Computed values

HSE06 ΔSCF on r²SCAN geometries gives Si on N's site next to Si on N's site in β-Si3N4 [P63/m] (charge -2, on the N site with 3 Si at 1.73 to 1.74 Å, atom: Si with 3 Si at 2.15 to 2.20 Å, part of the defect) (remark: such values missed their lab check; the frozen core may make Si's shifts 10 to 20% too large) a core-level Si 2p binding-energy shift (relative to the perfect crystal) of -5.65 eV.
rev-vdW-DF2 predicts that an ordered monolayer of the silanetriol C11H27NO3Si (O-H* + R-Si(OH)3 → O-Si(OH)2R* + H2O, R = 11-aminoundecyl) on OH-saturated 4H-SiC(0001), each outermost Si carrying one OH (grafting density 4.88 molecules/nm², 2 per simulation cell) (remark: this kind of calculation missed its lab check; on the hexagonally stacked one of this polytype's two terraces; such changes were mostly too negative; the silanes aren't cross-linked; the uncoated slab has two close forms, which differ in work function) has a change in work function on coating (the step in the vacuum level, with no band bending) of 0.42 eV.
r²SCAN with HSE06 band edges predicts that Ru on Al's site in InAl3P4 [P-43m] (an ordered alloy) has a highest stable charge of 1 e.
HSE06 (partly with r²SCAN force constants) + T-matrix and Boltzmann transport gives interstitial Al in alpha-Ga2O3 [R-3c] (charge +3, no free-carrier scattering, 1e20 defects/cm³) (remark: the same calculation in r2SCAN missed its lab check on dopants that give free carriers; the defect's scattering is probably a little low) a mean phonon-defect scattering rate from the force-constant change alone (1.5 THz) of 13 ns⁻¹, a mean phonon-defect scattering rate from the force-constant change alone (2 THz) of 46 ns⁻¹, a mean phonon-defect scattering rate from the force-constant change alone (3 THz) of 290 ns⁻¹, a mean phonon-defect scattering rate from the force-constant change alone (4 THz) of 180 ns⁻¹, a mean phonon-defect scattering rate from the force-constant change alone (6 THz) of 160 ns⁻¹ and a mean phonon-defect scattering rate from the force-constant change alone (8 THz) of 230 ns⁻¹.
rev-vdW-DF2 on r²SCAN+rVV10 geometries gives the reaction Si-O + HF → Si-F + H-O of one molecule with one Si-O bond in CaMgSi2O6 glass (2 typical bonds, averaged) (remark: barely checked against measurements; a learned potential made the glass; probably about 0.2 eV too low, to judge by coupled cluster on molecules; the search is unsure in glasses with a metal; many such bonds gave no path; the molecule may have easier ways to react) a transition-state energy (relative to the free gas and the empty glass) of 0.85 eV.
transition-state theory on r²SCAN+rVV10 with PBEsol's prefactor predicts that a single ruthenium adatom at the W-substituted A step (square microfacet) of Ru(0001), W in every third edge site (remark: this method missed its lab check on barriers; the slab's magnetism may be an artefact; the added element's arrangement is assumed) has a rate per path of hopping along the step's foot (25 °C) of 3.1e-07 s⁻¹, a rate per path of hopping along the step's foot (100 °C) of 0.0023 s⁻¹, a rate per path of hopping along the step's foot (250 °C) of 60 s⁻¹ and a rate per path of hopping along the step's foot (400 °C) of 17000 s⁻¹.
rev-vdW-DF2 on r²SCAN+rVV10 geometries gives one Ar atom in amorphous TiSi2O6 (remark: not checked against measurements; a learned potential made the glass; in some cells counted from a lower form of the glass) a solution energy at the lowest site (from the free gas, negative if bound, median over 5 cells) of -0.22 eV.
LAK on r²SCAN+rVV10 geometries predicts that 2H-phase WSe2 (P63/mmc) with 2.08% Cl-for-Se substitution (dopant concentration 6.7×10²⁰ cm⁻³) (layered bulk, neutral dopants in a periodic supercell, undoped r2SCAN+rVV10 lattice parameters, without SOC) (remark: the same calculation in HSE06 missed its lab check) has a calculated change in the band gap on doping (between the host-like band edges) of -0.033 eV.
binary-encounter-Bethe (BEB) theory on G0W0 levels//ωB97X-D3(BJ) gives gaseous GaMe(NMe3) (name: methyl(trimethylamine)gallium) (remark: this method missed its lab check) a peak total electron-impact ionization cross section of 19.0 Å².
rev-vdW-DF2 gives CH3N(CH3)CH2C(CH3)O adsorbed on η2-CuAl(001) terminated by Al and Cu (axes b < c < a) (remark: this method missed its lab check) an adsorption energy (negative if bound) of -2.81 eV and a formation energy (against CH4(g), H2O(g), NH3(g) and H2(g)) of 2.61 eV.
RPBE//r²SCAN+rVV10 gives the reaction O-H* + Hf(NMe2)4 → O-Hf(NMe2)3* + HNMe2 (first ligand exchange) on hydroxylated monoclinic HfO2(-111), with 2.3 terminal OH, 2.3 bridging OH and 2.3 H2O per nm² (computational cell spanning 1.31 nm^2) (remark: r2SCAN+rVV10 missed its lab check on barriers; a barrierless path may exist; the path ends above the lowest product, and the step's own rise may be far lower) an overall barrier (largest rise from any state to a later one, desorption included) of 2.58 eV.
HSE06 ΔSCF on r²SCAN+rVV10 geometries predicts that a C atom (in a molecule with no bond to the surface; bonded to N and 3 C; one of 2 alike) of intact adsorbed Mo(NtBu)2(NMe2)2 on α-cristobalite SiO2(101) with 2.4 OSiMe3 and 2.4 OH per nm² (coverage 0.61 per nm²) (remark: not checked against measurements; one of several forms of this termination) has a core-level C 1s binding-energy shift (relative to C bonded to N and 3 C in gaseous Mo(NtBu)2(NMe2)2) of -0.70 eV.
ωB97M-V/SMD//B3LYP-D4 gives Ge-N cleavage by F⁻(aq) in GeF3-NHGe(OH)3 (oxidized Ge nitride surface, cluster model) (associative pathway, 3 additional explicit waters, etchant concentration 1 mol/L) (remark: this method missed its lab check) an electronic energy of the first transition state relative to the separated reactants (Ge-F forms) of -56.7 kJ/mol, an electronic energy of the first intermediate relative to the separated reactants (adduct) of -141.0 kJ/mol, an electronic energy of the second transition state relative to the separated reactants (Ge-O forms) of -118.9 kJ/mol, an electronic energy of the second intermediate relative to the separated reactants (adduct) of -143.1 kJ/mol, an electronic energy of the third transition state relative to the separated reactants (3 H transfers) of -113.6 kJ/mol and an electronic energy of the third intermediate relative to the separated reactants (adduct) of -193.7 kJ/mol.
HSE06 hybrid DFT gives Pd_Mg in magnesium aluminate spinel [Fd-3m] (remark: less sure for a partly filled d or f shell; the host's gap may be too narrow) a transition level above valence band (+1/0) of 2.27 eV, a transition level below conduction band (+1/0) of 4.91 eV, a transition level above valence band (0/-1) of 4.13 eV, a transition level below conduction band (0/-1) of 3.06 eV, a transition level above valence band (-1/-2) of 6.13 eV and a transition level below conduction band (-1/-2) of 1.05 eV.
r²SCAN+rVV10 gives H-covered Ag(111) at a coverage of 13.9 H atoms/nm², starting from the clean surface (in-plane supercell area: 0.86 nm2) (remark: this method missed its lab check on level shifts) a work function of 5.00 eV and a change in work function from the unmodified surface of 0.49 eV.
RPBE//rev-vdW-DF2 gives the elementary step SiClCH2CHCH2* → SiCH2CHCH2* + Cl* at the Co/Si-terminated (110) surface of CoSi2 (remark: not checked against measurements; the surface itself rearranges) a reaction energy (each species adsorbed separately) of 0.19 eV.
DFT (PBEsol) predicts that Si grain-boundary diffusion in fcc Ir along the Σ5 (210)[001] symmetric tilt boundary (remark: the same calculation in r2SCAN missed its lab check) has a migration barrier of the pair of substitutional Si and a vacancy on Ir sites (along [001]) of 1.44 eV, a migration barrier of the pair of substitutional Si and a vacancy on Ir sites (along [1-20]) of 2.25 eV, a migration barrier of the Si interstitial or interstitialcy (along [001]) of 1.86 eV and a migration barrier of the Si interstitial or interstitialcy (along [1-20]) of 2.34 eV.
HSE06 on r²SCAN geometries gives an O atom (bonded to 3 In; 3.93 Å from the defect) at an O vacancy with one H 2.0 Å away (charge -1; as H on metal; the missing O was bonded to 3 In and 1 Ga; the metals nearest to the vacant site are Ga at 1.8 Å, In at 1.8 Å, In at 2.2 Å, In at 2.4 Å and Ga at 3.8 Å) in amorphous 3:2:1 indium-gallium-zinc oxide (remark: such values missed their lab check; a learned potential made the glass; it may ionize in a larger cell; metals trap two of the electrons, and in HSE06 such forms are almost never as stable as charge +1) a quadrupole coupling C_Q of ¹⁷O of 5.53 MHz.
DD-r²SCAN predicts that the Pt_Si-Sb_Si complex in diamond cubic silicon (total spin moment of 0 μB in the +1 charge state and 1 μB in the 0 charge state) (remark: such values missed their lab check) has a vertical emission energy if radiative (electron capture at charge +1) of 0.49 eV, a vertical photoionization energy (electron release from charge 0) of 0.75 eV, a vertical emission energy if radiative (hole capture at charge 0) of 0.40 eV and a vertical photoionization energy (hole release from charge +1) of 0.66 eV.
PBE0-D3(BJ)//ωB97X-D3(BJ) gives the gas-phase dissociative ionization e⁻ + NbCl4(OSiMe3) → NbCl4⁺ + OSiMe3 + 2 e⁻ (remark: not checked against measurements) a thermochemical threshold energy at 0 K of 11.74 eV.
r2SCAN meta-GGA predicts that Zr-doped InAs (F-43m, 5.6×10²⁰ cm⁻³, 3.12% of In sites substituted) (periodic array of neutral dopants, at the undoped r2SCAN+rVV10 lattice, site symmetry 222) (remark: the same calculation in HSE06 missed its lab check; another form is close in energy, and other methods may prefer it; dopant states pin the Fermi level, so the carrier count is an estimate) has a change from spin-orbit coupling in the optical effective mass (undoped host with as many electrons in rigid bands) of 1 %.
r²SCAN on r²SCAN+rVV10 geometries predicts that 2H-phase WSe2 (P63/mmc) with 4.17% Os-for-W substitution (dopant concentration 6.7×10²⁰ cm⁻³) (bulk vdW solid, neutral dopant array, undoped-host lattice parameters from r2SCAN+rVV10, site point group mm2, SOC off) (remark: not checked against measurements) has a shift on doping of the fourth-lowest level into which the conduction band edge splits of 0.068 eV and a spectral weight of the fourth-lowest level into which the conduction band edge splits of 11 %.
DD-RSH-CAM gives As_O in rhombohedral yttrium oxyfluoride (remark: the carriers may be the host's own; a charge may not be stable; this method missed its lab check) a highest stable charge of 7 e.
LAK + Landauer transport predicts that Sn at the Σ3 (112)[1-10] symmetric tilt grain boundary in fcc Rh (substituting for Rh, 1.41 solute atoms per nm²) (remark: the same calculation in r2SCAN missed its lab check on pure metals' clean boundaries; may not be converged) has a specific resistance added to the clean boundary's of 0.043 fΩ m², a specific resistance of 0.390 fΩ m², a mean electron reflection probability of 47.7 % and a Landauer conductance per area of 1.221 ×10¹⁵ S/m².